compound & space group & case & theory & result \\
\hline
B1 AlN(1 1 0) & - & 21.5 Å thick & PBEsol & mean distance to the closest neighbouring atom 1.991 Å; film thickness t from the outermost nuclear positions 19.94 Å; minimum interatomic distance 1.927 Å \\
BiSbSe3 & Cc & (010) surface, 14.9 Å film & PBEsol & mean distance to the closest neighbouring atom 2.685 Å; film thickness t from the outermost nuclear positions 13.18 Å; minimum interatomic distance 2.589 Å \\
CuSnAs$_{2}$(1 1 0) & I-42d & 4.1 Å thick & PBE & mean distance to the closest neighbouring atom 2.410 Å; film thickness t from the outermost nuclear positions 2.731 Å; minimum interatomic distance 2.329 Å \\
alpha-cristobalite SiO2 & P43212 & (001) surface, 7.0 Å film & PBEsol & mean distance to the closest neighbouring atom 1.585 Å; film thickness t from the outermost nuclear positions 6.108 Å; minimum interatomic distance 1.524 Å \\
ZrTiSi$_{4}$(0 1 0) & Amm2 & 7.2 Å thick & PBE & mean distance to the closest neighbouring atom 2.501 Å; film thickness t from the outermost nuclear positions 6.002 Å; minimum interatomic distance 2.374 Å \\
RhCuAl2 & P4/mmm & (110) surface, 4.2 Å film & PBEsol & mean distance to the closest neighbouring atom 2.551 Å; film thickness t from the outermost nuclear positions 2.120 Å; minimum interatomic distance 2.539 Å \\
Nb$_{2}$WMo$_{2}$(1 0 0) & C2/m & 13.0 Å thick & PBEsol & mean distance to the closest neighbouring atom 2.656 Å; film thickness t from the outermost nuclear positions 11.41 Å; minimum interatomic distance 2.575 Å \\
BiGeSbTe4 & R3m & 2D sheet, 2 layers thick & rev-vdW-DF2 & mean distance to the closest neighbouring atom 3.007 Å; thickness between the outermost atoms 25.10 Å; average interlayer spacing 13.94 Å \\
CaC2-type LaC$_{2}$(0 0 1) & - & 13.1 Å thick & r2SCAN & mean distance to the closest neighbouring atom 1.714 Å; film thickness t from the outermost nuclear positions 11.07 Å; minimum interatomic distance 1.284 Å \\
W2MoSi6 & Immm & (001) surface, 14.5 Å film & PBE & mean distance to the closest neighbouring atom 2.586 Å; film thickness t from the outermost nuclear positions 12.84 Å; minimum interatomic distance 2.531 Å \\
chalcopyrite CuGaTe$_{2}$(1 1 0) & - & 4.2 Å thick & r2SCAN & mean distance to the closest neighbouring atom 2.533 Å; film thickness t from the outermost nuclear positions 2.870 Å; minimum interatomic distance 2.511 Å \\
LuTaO4 & Pc & (010) surface, 5.1 Å film & PBE & mean distance to the closest neighbouring atom 1.953 Å; film thickness t from the outermost nuclear positions 4.369 Å; minimum interatomic distance 1.842 Å \\